compound & symmetry & functional & result \\
\hline
Zn$_{5}$Ga & Cmmm, orthorhombic & r2SCAN meta-GGA & number of electrons in occupied 3d states per Zn atom 10; DOS-weighted average of E − E$_{F}$ over occupied Zn 3d states -7.89 eV; number of electrons in occupied 4s states per Ga atom 1.7; DOS-weighted average of E − E$_{F}$ over occupied Ga 4s states -6.61 eV; number of electrons in occupied 4p states per Ga atom 3.4; DOS-weighted average of E − E$_{F}$ over occupied Ga 4p states -4.07 eV \\
PdPt$_{4}$Sb & P$\bar{1}$, triclinic & r2SCAN meta-GGA & D(E$_{F}$) 0.72 per eV per atom \\
La$_{2}$CuIrO$_{6}$ & C2/m, monoclinic & r2SCAN shifted to the HSE06 gap & calculated energy difference ΔE (absorption onset minus band gap) 0.01 eV; direct optical absorption onset E$_{onset}$ at 10 μm⁻¹ 2.00 eV; α at 589 nm (direct transitions only) 21 per μm; η$_{max}$ of an ideal 0.5 μm thick solar cell (direct transitions only) 30.1 % \\
Sr$_{6}$ScGa(BO$_{3}$)$_{6}$ & R$\bar{3}$, rhombohedral & r2SCAN meta-GGA & second-order elastic constant C$_{11}$ 153 GPa; second-order elastic constant C$_{12}$ 53.8 GPa; second-order elastic constant C$_{13}$ 62.9 GPa; second-order elastic constant C$_{33}$ 227 GPa; second-order elastic constant C$_{44}$ 51.8 GPa; second-order elastic constant C$_{14}$ -0.2 GPa \\